Computed values

Task: estimate the GGA-PBEsol result for a S-for-Cl substitution (SCl) in H12CrN4Cl2I in C2/m, monoclinic (site fraction 1/4).
Answer: net μ_spin per cell 4.995 μ_B and maximum site-projected spin moment 2.840 μ_B

Q: What does r2SCAN+rVV10 give for a neutral Co interstitial (Co_i) in double perovskite Ba2CoWO6 (30-atom host supercell)?
A: The net μ_spin per cell is 7.984 μ_B and the maximum site-projected spin moment is 2.585 μ_B.

Task: estimate the PBE+U result for Bi substituting for Ti (site 2 of 2) in SrPbTi2O6 in P4mm (12.5% Bi).
Answer: net μ_spin per cell 1 μ_B and maximum site-projected spin moment 0.182 μ_B

Q: What does GGA-PBEsol give for a neutral vacant Y site (VY) (site 1 of 2) in yttrium scandium gallium nitride (Y2ScGaN4) in R3m, rhombohedral (32-atom host supercell) (remark: doubtful: the moment doesn't fit the electron count, so bands are partly filled on this k-mesh)?
A: The net μ_spin per cell is 0.509 μ_B and the maximum site-projected spin moment is 0.109 μ_B.

Q: What does GGA-PBEsol give for Cd substituting for Sc in ScAl3O6 in R3 (1 in 4)?
A: The net μ_spin per cell is 0.999 μ_B and the maximum site-projected spin moment is 0.108 μ_B.

Task: estimate the r²SCAN result for Sb substituting for Pb (4-fold site) in PbZnSSe in P3m1 (1 in 8) (remark: doubtful: the moment doesn't fit the electron count, so bands are partly filled on this k-mesh).
Answer: net μ_spin per cell 0.774 μ_B and maximum site-projected spin moment 0.070 μ_B

Q: What does GGA-PBE give for a neutral vacant Sc site (VSc) (site 1 of 2) in scandium yttrium aluminum nitride (Sc2Y2AlN5) in R3m, rhombohedral (30-atom host supercell) (remark: doubtful: the moment doesn't fit the electron count, so bands are partly filled on this k-mesh)?
A: The net μ_spin per cell is 1.897 μ_B and the maximum site-projected spin moment is 0.237 μ_B.

Task: estimate the r2SCAN+rVV10 result for a neutral vacant P site (VP) in Cs3P2Cl9 in P-3m1, trigonal (28-atom host supercell) (remark: doubtful).
Answer: net μ_spin per cell 1 μ_B

Task: estimate the r2SCAN+D3(BJ) result for a Nb-for-Mo substitution (NbMo) (site 2 of 4) in Mo4S3Se5 in P3m1, trigonal (site fraction 1/12) (remark: doubtful).
Answer: net μ_spin per cell 0.212 μ_B and maximum site-projected spin moment 0.051 μ_B

Task: estimate the GGA-PBE result for a neutral Hf vacancy in rutile HfO2 in P42/mnm (24-atom cell).
Answer: net μ_spin per cell 3.992 μ_B and maximum site-projected spin moment 0.568 μ_B

Task: estimate the optB88-vdW result for a neutral vacant W site (VW) in MoWSSe3 in P3m1, trigonal (24-atom host supercell) (remark: doubtful: the moment doesn't fit the electron count, so bands are partly filled on this k-mesh).
Answer: net μ_spin per cell 0.569 μ_B and maximum site-projected spin moment 0.068 μ_B

Task: estimate the TPSS result for a neutral interstitial Li atom (Li_i) in zirconium titanium oxide (ZrTi3O8) in P1, triclinic (24-atom host supercell).
Answer: net μ_spin per cell 1 μ_B and maximum site-projected spin moment 0.287 μ_B

Task: estimate the GGA-PBE result for a neutral Zr vacancy in a sheet of ZrS2 (36-atom cell) (remark: doubtful: the moment doesn't fit the electron count, so bands are partly filled on this k-mesh).
Answer: net μ_spin per cell 3 μ_B and maximum site-projected spin moment 0.452 μ_B

Q: What does GGA-PBE give for a Pb-for-Ga substitution (PbGa) (site 1 of 3) in Ga3Al2As4Sb in Cm, monoclinic (site fraction 1/9) (remark: doubtful)?
A: The net μ_spin per cell is 0.104 μ_B and the maximum site-projected spin moment is 0.011 μ_B.

Task: estimate the PW91 result for a neutral vacant Cl site (VCl) (6-fold site) in Li6MgCl8 Suzuki phase (30-atom host supercell).
Answer: net μ_spin per cell 1 μ_B and maximum site-projected spin moment 0.125 μ_B

Task: estimate the GGA-PBEsol result for P substituting for O in GeO2 in I41/amd (1 in 20).
Answer: net μ_spin per cell 1 μ_B and maximum site-projected spin moment 0.377 μ_B

Task: estimate the HSE result for Sn substituting for As in CaMg2As2 in P-3m1 (1 in 12) (remark: doubtful).
Answer: net μ_spin per cell 0.500 μ_B and maximum site-projected spin moment 0.116 μ_B

Q: What does PBE+D3 give for a neutral I-on-Te antisite in BiTeI in P3m1 (27-atom cell) (remark: doubtful)?
A: The net μ_spin per cell is 0.236 μ_B and the maximum site-projected spin moment is 0.053 μ_B.

Q: What does PBEsol+D3 give for a neutral Cl interstitial (Cl_i) in CaFCl in P4/nmm, tetragonal (+0.75% biaxial strain in the (001) plane, 24-atom supercell) (remark: doubtful)?
A: The net μ_spin per cell is 0.500 μ_B and the maximum site-projected spin moment is 0.177 μ_B.

Q: What does GGA-PBEsol give for a B-for-Ge substitution (BGe) (site 2 of 2) in SnGe2SiO8 in Imm2, orthorhombic (dopant: B, 16.7%) (remark: doubtful)?
A: The net μ_spin per cell is 0.926 μ_B.

Q: What does DFT-LDA give for a Hg-for-Al substitution (HgAl) (site 2 of 3) in indium aluminum oxide (InAl3O6) in R3, rhombohedral (site fraction 1/12)?
A: The net μ_spin per cell is 1 μ_B and the maximum site-projected spin moment is 0.153 μ_B.

Task: estimate the DFT-LDA result for N substituting for O in NaReO4 in I41/a (6.25% N).
Answer: net μ_spin per cell 1 μ_B and maximum site-projected spin moment 0.669 μ_B

Task: estimate the rVV10 result for a C-for-N substitution (CN) (site 2 of 6) in AlB5N6 in Cm, monoclinic (site fraction 1/18) (remark: doubtful).
Answer: net μ_spin per cell 0.333 μ_B and maximum site-projected spin moment 0.086 μ_B

Q: What does revTPSS give for Si substituting for Ga in zinc-blende GaP in F-43m (12.5% Si) (remark: doubtful)?
A: The net μ_spin per cell is 0.028 μ_B and the maximum site-projected spin moment is 0.001 μ_B.

Task: estimate the GGA-PBE result for a N-for-O substitution (NO) in calcite-type scandium borate (dopant: N, 16.7%).
Answer: net μ_spin per cell 1 μ_B and maximum site-projected spin moment 0.531 μ_B

Task: estimate the GGA-PBE result for a neutral vacant Zr site (VZr) in barium zirconium tin oxide (Ba2ZrSnO6) in P4/mmm, tetragonal (40-atom host supercell).
Answer: net μ_spin per cell 4 μ_B and maximum site-projected spin moment 0.378 μ_B

Task: estimate the GGA-PBE result for an I-for-Te substitution (ITe) (site 3 of 6) in a sheet of Bi3SbTe6 (site fraction 1/12) (remark: doubtful).
Answer: net μ_spin per cell 0.280 μ_B and maximum site-projected spin moment 0.025 μ_B

Q: What does r2SCAN+rVV10 give for a neutral vacant N site (VN) (next to 4 Al) in scandium aluminum nitride (ScAl2N3) in P63mc, hexagonal (48-atom host supercell) (remark: doubtful)?
A: The net μ_spin per cell is 0.184 μ_B and the maximum site-projected spin moment is 0.012 μ_B.

Task: estimate the GGA-PBEsol result for a neutral vacant N site (VN) in α-lithium nitride (32-atom host supercell) (remark: doubtful).
Answer: net μ_spin per cell 0.499 μ_B and maximum site-projected spin moment 0.014 μ_B

Task: estimate the r²SCAN result for neutral P on the Zn site (PZn) in Nowotny–Juza lithium zinc phosphide (24-atom host supercell) (remark: doubtful).
Answer: net μ_spin per cell 0.334 μ_B and maximum site-projected spin moment 0.050 μ_B

Task: estimate the GGA-PBEsol result for a S-for-F substitution (SF) in MgF2 (magnesium fluoride) in Pa-3, cubic (site fraction 1/16).
Answer: net μ_spin per cell 0.999 μ_B and maximum site-projected spin moment 0.484 μ_B

Q: What does PBEsol+D3(BJ) give for a Pb-for-Ga substitution (PbGa) in gallium aluminum nitride (GaAlN2) in R3m, rhombohedral (site fraction 1/7)?
A: The net μ_spin per cell is 0.926 μ_B and the maximum site-projected spin moment is 0.121 μ_B.